## clean (001) face of HfO2 in the monoclinic phase, surface Hf atom (bonded to 4 O, and to S of the adsorbate; 0.8 Å below the adsorbate-free surface's top heavy atom) beside reacted H2S (split into SH (on Hf) and H (on O)), adsorption density 0.95 nm⁻²
r2SCAN+rVV10 results
remark: the surface is metastable, as it has a lower form; other products may be lower
min. Hf-O bond distance: 1.91 Å
longest Hf–O bond length: 2.17 Å
Hf–S bond length to the adsorbate: 2.51 Å